Mo(110) with one threefold-site O atom per two top-layer Mo atoms (2×1 periodicity), surface Mo atom (bonded to 2 O and 10 Mo, and to N of the adsorbate; 1.0 Å below the adsorbate-free surface's top heavy atom) beside reacted HfCp(NMe2)3 (split into C9H17HfN2 (on Mo and O) and C2H6N (on Mo)), coverage 0.89 per nm² by PBEsol ΔSCF on r2SCAN+rVV10 geometries (remark: its lab check passed, but had no case like this; other products may be lower) => core-level Mo 3d5/2 binding energy (from the Fermi level, calibrated to one measured line) 228.36 eV, core-level Mo 3d5/2 binding-energy shift (relative to the substrate's own line) 0.47 eV